Calculated properties

[r²SCAN molecular dynamics] bare MgO(100), one impact of a neutral 25 eV Ar atom, incident along the normal, on a line that passes 1.09 Å from O at the top and 1.11 Å from Mg at the top, slab at 0 K, depths below the host's highest atom, negative above it (remark: the total energy wasn't well conserved; one trajectory, not a mean): kinetic energy of the slab (at 38.1 fs) = 10.86 eV, kinetic energy of the slab (at 79 fs) = 5.65 eV, kinetic energy of the slab (at 129.9 fs) = 8.48 eV, kinetic energy of the slab (at 154.5 fs) = 8.38 eV, kinetic energy of the slab (at 165.7 fs) = 8.36 eV, kinetic energy of the slab (at 188.1 fs) = 7.55 eV
[r2SCAN] In-Ga-Zn oxide (amorphous, 1:4:1 metal atomic ratio), O atom (bonded to 3 Ga at 1.86 to 1.88 Å), melt-quench model no. 3, without defects (remark: such values missed their lab check; a learned potential made the glass): quadrupole coupling C_Q of ¹⁷O = 5.15 MHz, field-gradient asymmetry η = 0.28
[PBE0-D3(BJ)//ωB97X-D3(BJ)] the gas-phase dissociative electron attachment e⁻ + MgCp(vinyl) → Mg(vinyl) + Cp⁻ (remark: not checked against measurements): thermochemical threshold energy at 0 K = 1.76 eV
[r2SCAN] HfO₂ (space group Pca2₁), tungsten substitutional on hafnium (W(Hf)), spin magnetic moments of 2 and 3 μB in charge states 0 and -1, respectively (remark: such values missed their lab check): relaxation energy (charge 0, from the geometry of charge -1) = 1.39 eV, Huang Rhys factor (charge 0, from the geometry of charge -1) = 45, effective phonon energy (charge 0, along the 0/-1 configuration coordinate) = 26 meV, effective phonon energy (charge -1, along the 0/-1 configuration coordinate) = 20 meV, emission width at 0 K (hole capture at charge -1) = 0.47 eV
[r²SCAN+rVV10] amorphous SiO₂ surface bearing 1.4 free OH groups per square nanometer, etch step (*O)3Si(OH) + HF(g) + NH3(g) → (*O)2SiF(OH) + *OH + NH3(g) (HF breaking the Si-O back bond, with NH3 as the proton's relay), Si site with initial Si-O bond lengths of 1.62, 1.63, 1.65 and 1.66 Å, cleavage of the 1.66 Å bond, 1.45 nm² surface cell (remark: not checked against measurements; one patch of a glass that a learned potential made; one site of one small amorphous model; the surface is metastable, as it has a lower form): co-adsorption energy of both molecules before reaction (negative if bound) = -1.51 eV, reaction energy (from the separated reactants to the adsorbed products, before desorption) = -2.89 eV
[r²SCAN+rVV10] amorphous GeO₂ network, one N2 molecule, most stable site in a single supercell, center 2.89 Å from the nearest unperturbed host atom, shortest guest–host distance d(N–O) = 2.94 Å, static (remark: a learned potential made the glass): harmonic wavenumber of the guest with the glass held still (highest mode) = 2490 cm-1, harmonic wavenumber of the guest with the glass held still (2nd highest mode) = 120 cm-1, harmonic wavenumber of the guest with the glass held still (3rd highest mode) = 120 cm-1, harmonic wavenumber of the guest with the glass held still (4th highest mode) = 110 cm-1, harmonic wavenumber of the guest with the glass held still (5th highest mode) = 60 cm-1
[PBEsol on r²SCAN geometries] MoSi₂ (space group I4/mmm), vacancy-mediated manganese diffusion, occupying the Mo lattice site, associated with a missing Mo atom (remark: not checked against measurements; an upper bound; a lower path may be missing; activation energies built on it missed their lab check): migration barrier (within the (001) plane) = 6.20 eV, top of the highest hop in which the guest moves (above the lowest guest-vacancy pair) = 4.90 eV
[harmonic transition-state theory on r²SCAN+rVV10//rev-vdW-DF2] the reaction AlHCl* → AlH* + Cl* on Al/Ru-terminated RuAl(110) (remark: the same calculation in rev-vdW-DF2 missed its lab check on barriers; the slab's lower magnetic state isn't used): log10 of the forward rate constant in s⁻¹ (200 °C) = 3.0, log10 of the forward rate constant in s⁻¹ (300 °C) = 4.7, log10 of the forward rate constant in s⁻¹ (400 °C) = 5.8, log10 of the backward rate constant in s⁻¹ (300 °C, per site at unit coverages) = 11.1
[RPBE] ScAl₃ (space group Pm3̄m), L1_2 structure, at 2 GPa hydrostatic tension, uniaxial tension along [111], other stresses relaxed, stress and strain measured from the hydrostatically stretched state: true tensile stress (at 15% tensile strain) = 11.1 GPa, true tensile stress (at 17.5% tensile strain) = 11.4 GPa, true tensile stress (at 20% tensile strain) = 11.5 GPa, true tensile stress (at 22.5% tensile strain) = 11.5 GPa, true tensile stress (at 25% tensile strain) = 11.5 GPa, true tensile stress (at 27.5% tensile strain) = 11.4 GPa
[rev-vdW-DF2] SiH2I2 adsorbed on Si-terminated C54-TiSi2(111) precovered with 3.7 N(CH3)2 per nm², 1.36 nm² cell (remark: it may split as it lands): I-Si bond length within the adsorbate = 2.46 Å, Si-H bond length within the adsorbate = 1.49 Å
[PBEsol] 2-atom Cu cluster on the bare IrO₂(110) surface, best structure from the search, no reaction with the substrate (remark: the same calculation in r2SCAN+rVV10 missed its lab check; the thin slab distorts): energy per atom relative to the bulk metal = 0.51 eV, binding energy per atom against free atoms (positive if bound) = 3.57 eV
[r²SCAN ΔSCF on r²SCAN+rVV10 geometries] bare Ru(0001), C atom (bonded to 4 C; C-C 1.52 to 1.55 Å) of intact adsorbed 2,2,6,6-tetramethyl-3,5-heptanedione (enol), coverage 0.63 per nm² (remark: its lab check passed, but had no case like this): core-level C 1s binding energy (from the Fermi level, calibrated to one measured line) = 284.87 eV
[PBEsol on HSE06 geometries] rutile (TiO₂), fluorine-magnesium pair (F(O)–Mg(Ti)), charge 0, spin 1/2, about C1 symmetry, nucleus: Ti with 5 O at 1.81 to 2.06 Å and 1 F at 2.09 Å, 2.06 Å from the atom with the most spin (remark: this charge is never the stable one): isotropic ⁴⁷Ti hyperfine coupling a = 2.34 MHz, axial ⁴⁷Ti hyperfine coupling b (A∥ = a + 2b) = -0.14 MHz, quadrupole coupling eQVzz/h of ⁴⁷Ti = 20.0 MHz, net spin on the atom (in its Voronoi cell) = -0.020 electrons
[PBEsol on r²SCAN geometries] WC (space group P6̄m2), germanium substitutional on tungsten (Ge(W)), rich limits from the elemental reference phases or the onset of spontaneous vacancy formation, neglecting secondary compound phases (remark: not checked against measurements): solution energy (W-rich, Ge from bulk Ge) = 5.39 eV, solution energy (C-rich, Ge from bulk Ge) = 4.90 eV
[PBEsol on HSE06 geometries] wurtzite AlN (space group P63mc), Be on Al's site next to a vacancy of Al, charge -1, spin 3/2, about Cs symmetry, nucleus: Al with 4 N at 1.87 to 1.91 Å, 1.87 Å from the atom with the most spin, mean of 2 alike (remark: a state with opposed spins is lower; the ground state is unsure; the isotropic part lacks core polarization): isotropic ²⁷Al hyperfine coupling a = -8.63 MHz, axial ²⁷Al hyperfine coupling b (A∥ = a + 2b) = 0.32 MHz
[r²SCAN+rVV10] a free-standing (001) film of 6 cation layers cut from tetragonal (P42/nmc) ZrO2, indexed on a 3.6 × 3.6 × 5.2 Å cell, with 1 NH3 taken up on each face per 26 Å² cell (remark: not checked against measurements; the film left that phase as it relaxed, and what it became depends on the search): excess energy per surface area (mean of both faces, relative to the crystal and free NH3 at 0 K) = 0.784 J/m², energy relative to the bulk monoclinic (P21/c) phase and free NH3 at 0 K = 271.8 meV per cation
[RPBE//rev-vdW-DF2] reaction HfCl4(g) + 3/2 (CH3)3CNH2(g) → HfN(s) + CH3C(CH2)CH3(g) + 1/2 CH3C(CH3)NH(g) + 1/4 C2H4(g) + 4 HCl(g) (remark: this method missed its lab check, putting depositions too far uphill): electronic reaction energy = 4.46 eV, reaction free energy with each gas at 1 bar (200 °C) = 1.82 eV, reaction free energy with each gas at 1 bar (300 °C) = 1.37 eV, reaction free energy with each gas at 1 bar (400 °C) = 0.93 eV
[HSE06 on r²SCAN geometries] reduced-density amorphous InGaZnO₄ (ρ = 5.24 g cm⁻³), H on metal at an O vacancy holding two H (charge 0) (remark: such values missed their lab check, which had only other elements; a learned potential made the glass; some sites include a lasting rearrangement of the glass): size of the quadrupole coupling C_Q of ²H (mean over 18 sites) = 0.067 MHz, size of the quadrupole coupling C_Q of ²H (lowest of 18 sites) = 0.033 MHz, size of the quadrupole coupling C_Q of ²H (highest of 18 sites) = 0.087 MHz, scatter (1σ) of the size of the quadrupole coupling C_Q of ²H (over 18 sites) = 0.013 MHz, size of the quadrupole coupling C_Q of ²H (mean over the 5 sites where it's bonded to 1 Ga and 1 Zn) = 0.075 MHz, size of the quadrupole coupling C_Q of ²H (mean over the 3 sites where it's bonded to 1 In and 1 Zn) = 0.068 MHz
[PBEsol] Ni (space group Fm-3m), (701) surface, unreconstructed, vicinal to (100) (remark: not checked against measurements): work function = 4.89 eV; vs measured: Ni (Fm-3m): work function 5 eV (approximate value, photoelectric)
[r2SCAN] In-Ga-Zn oxide (amorphous, 2:1:2 metal atomic ratio), O atom (bonded to 2 In and 1 Zn; 3.73 Å from the defect) at interstitial H (charge -1; as a hydroxyl; nearest metals In at 2.6 Å, Zn at 2.6 Å, Zn at 2.6 Å, In at 2.7 Å and In at 2.8 Å) (remark: not checked against measurements; a learned potential made the glass; it may ionize in a larger cell; metals trap two of the electrons, and in HSE06 such forms are almost never as stable as charge +1; without the cell's charged background, about 0.2 eV higher per unit of positive charge; with the core hole its sign may differ): initial-state O 1s binding-energy shift (relative to its element's mean in the defect-free film) = -0.36 eV, initial-state O 1s binding-energy shift (relative to the same atom without the defect) = -0.06 eV
[ωB97X-D3(BJ)] the transition state of the gas-phase protolysis SiH2I2 + CH3CH2OH → SiH2IOCH2CH3 + HI, singlet path: magnitude of the imaginary frequency = 37 cm-1, total Hirshfeld charge on the first reactant's atoms = -0.28 e
[LDA + Kubo-Greenwood on PBEsol geometries] AlNi (space group Pm3̄m), random substitution of aluminum by tantalum, 12% Al-site defects, equivalent to 6.1 in every 100 lattice sites, spins initialized ferromagnetically, lattice vibrations neglected, direction-averaged: residual resistivity of one spin channel alone (spin parallel to the starting moments) = 130 μΩ cm, residual resistivity of one spin channel alone (spin antiparallel to the starting moments) = 130 μΩ cm
[r²SCAN+rVV10//rev-vdW-DF2] dissociation step H₂(a) → 2 H(a) over Ir(111) with an adlayer of 7.8 NH per nm², 1.03 nm² surface supercell (remark: the same calculation in rev-vdW-DF2 missed its lab check on clean surfaces' barriers; the layer has a lower arrangement that the search missed; the barrier may be too high, as the path starts above the reactants' lowest state; counts from the reactant's rearranged layer; the top may be too high, as its layer is in a higher form than the reactant's; the saddle is mainly another motion than the bond's breaking; the clean surface's value is doubtful): energy of the transition state less that on the clean surface, both relative to the gas = 0.55 eV
[HSE06] Si2N2O (space group Cmc21), Al on Si's site next to Al on Si's site, charge 0, spin 1, about C1 symmetry: net spin on all the Al atoms = -0.01 electrons, net spin on all the N atoms = 1.88 electrons, net spin on all the O atoms = 0.12 electrons, net spin on all the Si atoms = 0.00 electrons